Calculated properties

1. amorphous HfO2 with 6.7 OH/nm², reaction O-Hf(C5H5)(NMe2)2* + H2O → O-Hf(C5H5)(NMe2)(OH)* + HNMe2 (co-reactant's ligand exchange; following O-H* + HfCp(NMe2)3 → O-Hf(C5H5)(NMe2)2* + HNMe2; the grafted Hf is bonded to one O and one OH of the surface), 1.19 nm² cell: r2SCAN+rVV10 (remark: one patch of a glass that a learned potential made) product-state bond length of the newly formed Hf–O bond 2.09 Å